Computed values

1. the gas-phase protolysis Si(CH3)3(N(CH3)2) + N2H4 → Si(CH3)3(NHNH2) + HN(CH3)2: PW6B95-D3(BJ)//ωB97X-D3(BJ) (remark: the same calculation in ωB97M-V missed its lab check on activation energies) Δ‡H at 298 K (singlet PES, referenced to separated reactants) 124.6 kJ mol⁻¹
2. gas-phase reaction Zn(OEt)2 → ZnH(OEt) + MeCHO: ωB97M-V//PBE0-D3(BJ) (remark: not checked against measurements) ΔH‡ (298 K), one step 142.7 kJ mol⁻¹, single-step Gibbs free energy barrier at 298 K and 1 bar 145 kJ mol⁻¹, single-step Gibbs free energy barrier at 500 K and 1 bar 146 kJ mol⁻¹, single-step Gibbs free energy barrier at 700 K and 1 bar 146 kJ mol⁻¹
3. SiBr4 + SiH3N(CH3)2 → SiBr3N(CH3)2 + SiH3Br (gas-phase ligand exchange): ωB97M-V//ωB97X-D3(BJ) (remark: not checked against measurements; part of the path wasn't followed, so the barrier may be higher) Δ‡H at 298 K (singlet PES, referenced to separated reactants) 70.6 kJ mol⁻¹
4. the gas-phase protolysis TaBr5 + HCl → TaBr4Cl + HBr: r2SCAN-D4//ωB97X-D3(BJ) (remark: the same calculation in ωB97M-V missed its lab check on activation energies) Δ‡H at 298 K (singlet PES, referenced to separated reactants) 2.7 kJ mol⁻¹
5. the gas-phase reaction Nb(OiPr)5 + NH3 → Nb(NH2)(OiPr)4 + iPrOH: r2SCAN-D4//PBE0-D3(BJ) (remark: not checked against measurements; the saddle lies below the separated products; the barrier from the reactants' complex may be much higher) ΔH^‡ at 298 K for one step, referenced to isolated reactants 7.0 kJ mol⁻¹
6. gas-phase reaction AlCl2(OiPr) → AlCl2(OH) + propene: CCSD(T)//PBE0-D3(BJ) (remark: not checked against measurements) ΔH‡ (298 K), one step 253.0 kJ mol⁻¹
7. gas-phase reaction Ru(cyclo[CHCHCHCHN])(EtCp) + Si(OH)(NH2)3 → Ru(cyclo[CHCHCHCHN])(OSi(NH2)3) + EtCpH, second reactant: a molecular model of a silanol on nitride; surface modeled: silicon nitride; EtCpH: 1-ethylcyclopentadiene: r2SCAN-D4//ωB97X-D3(BJ) (remark: not checked against measurements; the saddle lies below the separated products; another of the model's groups binds in the highest saddle, which may lie too low; part of the path wasn't followed, so the barrier may be higher) Δ‡H at 298 K (singlet PES, referenced to separated reactants) 139.6 kJ mol⁻¹
8. gas-phase reaction vtms → Si(CH2)(CH3)(CHCH2) + CH4, vtms: vinyltrimethylsilane, SiC5H12: PBE0-D3(BJ) (remark: the same calculation in ωB97M-V missed its lab check on main-group barriers) enthalpy of activation at 298 K for a single step 355.6 kJ mol⁻¹, entropy of activation at 298 K and 1 bar for a single step 6 J/(mol K)
9. gas-phase reaction SiCl3(CH2CH2CH3) + Si(OH)(CH3)(OSiH3)2 → Si(CH3)(OSiH3)2(OSiCl2(CH2CH2CH3)) + HCl, second reactant: a molecular model of a silanol beside a methyl; surface modeled: a low-k organosilicate: ωB97M-V//ωB97X-D3(BJ) (remark: not checked against measurements; part of the path wasn't followed, so the barrier may be higher) Δ‡H at 298 K (singlet PES, referenced to separated reactants) 42.0 kJ mol⁻¹
10. the gas-phase ligand exchange MoCl4 + SiH2Cl2 → MoHCl3 + SiHCl3: r2SCAN-D4//ωB97X-D3(BJ) (ωB97X-V for some structures) (remark: not checked against measurements) TS enthalpy relative to isolated reactants (triplet surface, T = 298 K) 84.4 kJ mol⁻¹
11. gas-phase reaction Ru(C2H5)Cp(CO)2 + Si(OH)(CH3)(OSiH3)2 → Ru(OSi(CH3)(OSiH3)2)Cp(CO)2 + C2H6, second reactant: a molecular model of a silanol beside a methyl; surface modeled: a low-k organosilicate: r2SCAN-D4//ωB97X-D3(BJ) (remark: not checked against measurements) Δ‡H at 298 K (singlet PES, referenced to separated reactants) 203.6 kJ mol⁻¹
12. gas-phase abstraction Ru(EtCp)2 + H → Ru(cyclo[C(CHCH3)CHCHCHCH])(EtCp) + H2: PBE0-D3(BJ)//ωB97X-D3(BJ) (remark: the same calculation in ωB97M-V missed its lab check on activation energies) enthalpy of activation at 298 K (doublet pathway, from separated reactants) 8.6 kJ mol⁻¹
13. gas-phase reaction Pt(acac)2 → Pt(acac)(CH3) + CH3C(O)CHCO, acac: acetylacetonate: RPBE//PBE0-D3(BJ) (remark: the same calculation in ωB97M-V missed its lab check on main-group barriers; the saddle lies below the separated products; a bond opens before this saddle, over an unknown barrier) enthalpy of activation at 298 K for a single step 169.3 kJ mol⁻¹
14. gas-phase reaction BiH2(NEt2) → BiH + HNEt2: ωB97M-V//PBE0-D3(BJ) (remark: not checked against measurements; the products need a change of spin) ΔH‡ (298 K), one step 134.9 kJ mol⁻¹, single-step Gibbs free energy barrier at 298 K and 1 bar 135 kJ mol⁻¹, single-step Gibbs free energy barrier at 500 K and 1 bar 136 kJ mol⁻¹, single-step Gibbs free energy barrier at 700 K and 1 bar 137 kJ mol⁻¹
15. gas-phase reaction SiH3(NEt2) + H2O → SiH3(OH) + HNEt2: CCSD(T)//PBE0-D3(BJ) (remark: not checked against measurements; the barrier from the reactants' complex may be much higher) ΔH^‡ at 298 K for one step, referenced to isolated reactants 67.9 kJ mol⁻¹
16. protolytic elimination of HCl from GeCl4 + HI to form GeCl3I in the gas phase: PW6B95-D3(BJ)//ωB97X-D3(BJ) (remark: the same calculation in ωB97M-V missed its lab check on activation energies) Δ‡H at 298 K (singlet PES, referenced to separated reactants) 129.0 kJ mol⁻¹
17. gas-phase reaction AlMe2(NEtMe) → AlMe2(NHMe) + C2H4: CCSD(T)//ωB97M-V (remark: not checked against measurements) ΔH‡ (298 K), one step 296.2 kJ mol⁻¹
18. gas-phase reaction GeI4 + HF → GeFI3 + HI: CCSD(T)//PBE0-D3(BJ) (remark: not checked against measurements; the barrier from the reactants' complex may be much higher) ΔH^‡ at 298 K for one step, referenced to isolated reactants 137.0 kJ mol⁻¹
19. gas-phase reaction ZnH(NiPr2) → ZnH(NHiPr) + propene: ωB97M-V//PBE0-D3(BJ) (remark: not checked against measurements) ΔH‡ (298 K), one step 262.5 kJ mol⁻¹, single-step Gibbs free energy barrier at 298 K and 1 bar 263 kJ mol⁻¹, single-step Gibbs free energy barrier at 500 K and 1 bar 262 kJ mol⁻¹, single-step Gibbs free energy barrier at 700 K and 1 bar 262 kJ mol⁻¹
20. gas-phase reaction AlBr3 + H2O → AlBr2(OH) + HBr: PBE0-D3(BJ) (remark: not checked against measurements; the saddle lies below the separated products; the reactants first form a complex; the barrier from the reactants' complex may be much higher) ΔH^‡ at 298 K for one step, referenced to isolated reactants -10.5 kJ mol⁻¹, entropy of the transition state relative to the separated reactants at 298 K and 1 bar, single step -126 J/(mol K)
21. protolytic elimination of HBr from MoO2Br2 + CH3OH to form MoO2(CH3O)Br in the gas phase: ωB97M-V//ωB97X-D3(BJ) (remark: this method missed its lab check on activation energies) Δ‡H at 298 K (singlet PES, referenced to separated reactants) 32.1 kJ mol⁻¹
22. WF6 + Zn(C2H5)2 → W(C2H5)F5 + Zn(C2H5)F (gas-phase ligand exchange): PW6B95-D3(BJ)//ωB97X-D3(BJ) (remark: not checked against measurements) Δ‡H at 298 K (singlet PES, referenced to separated reactants) 48.1 kJ mol⁻¹
23. gas-phase oxidative addition Ir(acac)(CO) + N2H4 → Ir(acac)(NH2)2(CO), acac: acetylacetonate: PW6B95-D3(BJ)//ωB97X-D3(BJ) (remark: the same calculation in ωB97M-V missed its lab check on activation energies; spin-contaminated) Δ‡H at 298 K (singlet PES, referenced to separated reactants) 2.7 kJ mol⁻¹
24. MoO2Cl2 + Al(CH3)3 → MoO2(CH3)Cl + Al(CH3)2Cl (gas-phase ligand exchange): ωB97M-V//ωB97X-D3(BJ) (remark: not checked against measurements) Δ‡H at 298 K (singlet PES, referenced to separated reactants) -34.8 kJ mol⁻¹
25. gas-phase reaction Mg(NEtMe)2 → MgH(NEtMe) + MeN=CHMe: ωB97M(2)//PBE0-D3(BJ) (remark: not checked against measurements) ΔH‡ (298 K), one step 121.8 kJ mol⁻¹
26. the gas-phase reaction Ir(MeCp)(CO)2 + H2 → IrH(CO)2 + MeCpH: CCSD(T)//PBE0-D3(BJ) (remark: not checked against measurements; the saddle lies below the separated products; oxidative addition wasn't searched) ΔH^‡ at 298 K for one step, referenced to isolated reactants 160.6 kJ mol⁻¹
27. gas-phase reaction SbH2(OMe) → SbH + MeOH: r2SCAN-D4//PBE0-D3(BJ) (remark: not checked against measurements; the products need a change of spin) ΔH‡ (298 K), one step 182.3 kJ mol⁻¹
28. gas-phase reaction Mo(CO)5 + SiH3NHSiH3 → MoH(N(SiH3)2)(CO)5, second reactant: a molecular model of an imide bridge; surface modeled: silicon nitride: PBE0-D3(BJ)//ωB97X-D3(BJ) (remark: not checked against measurements) Δ‡H at 298 K (singlet PES, referenced to separated reactants) 82.4 kJ mol⁻¹
29. gas-phase reaction Hf(NHtBu)(NMe2)3 → Hf(NH2)(NMe2)3 + Me2C=CH2: PBE0-D3(BJ) (remark: not checked against measurements) ΔH‡ (298 K), one step 280.1 kJ mol⁻¹, ΔS‡ (298 K, 1 bar), one step -2 J/(mol K)
30. gas-phase reaction SiCl3OH → SiCl2O + HCl: CCSD(T)//ωB97M-V (remark: the same calculation in ωB97M-V missed its lab check on main-group barriers; the saddle lies below the separated products) enthalpy of activation at 298 K for a single step 252.0 kJ mol⁻¹
31. the gas-phase ligand exchange SiHCl3 + Al(C2H5)3 → SiCl3CH2CH3 + AlH(C2H5)2: ωB97M-V//ωB97X-D3(BJ) (remark: not checked against measurements) Δ‡H at 298 K (singlet PES, referenced to separated reactants) 70.3 kJ mol⁻¹
32. homogeneous gas-phase silylation step AlCl3 + SiH2Cl2 → Al(SiHCl2)Cl2 + HCl: ωB97M-V//ωB97X-D3(BJ) (remark: not checked against measurements) Δ‡H at 298 K (singlet PES, referenced to separated reactants) 174.0 kJ mol⁻¹